Simulation summary

When antiparallel bilayer HfSe$_2$ halfway between the AbC AcB and AbC BaC stackings (biaxial strain of +4%, stacking sequence read from the bottom up, capital letters denote anions) is calculated with HSE06-D3(BJ) on r²SCAN+rVV10 geometries (remark: not checked against measurements; sensitive to the layer spacing, which this method didn't relax), the energy difference relative to the AbC AcB stacking configuration is 23.18 meV per unit cell.